{"compound": "clean Ge(100)-p(2×2) with buckled dimers", "system": "surface Ge atom (bonded to 3 Ge, and to F of the adsorbate; 0.5 Å below the adsorbate-free surface's top heavy atom; one of 2 alike) beside reacted F2 (split into 2 × F (on Ge)), surface coverage 0.78 nm⁻²", "method": "PBEsol ΔSCF on r²SCAN+rVV10 geometries", "remark": "a 3p hole stands in for the 3d one; other products may be lower", "Ge 3d5/2 core ionization energy (relative to the vacuum level of the surface with no adsorbate, calibrated using one experimental peak) [eV]": 34.31, "binding energy offset of the germanium 3d5/2 photoemission peak from the substrate's own peak [eV]": 0.48}